Calculated properties

According to BEEF-vdW, Sc5SeS5 (P-1) has a DOS within ~0.4 eV of E<sub>F</sub> of 0.408 states/eV per atom.